First-principles data

According to r2SCAN with semicore states, a Ga atom (bonded to 4 O at 1.82 to 1.86 Å) in a-InGaZnO$_4$ (low density, 5.24 g/cc) (non-defective cell, melt-quench realization 2) (remark: such values missed their lab check; a learned potential made the glass) has a quadrupole coupling C_Q of ⁷¹Ga of 10.0 MHz.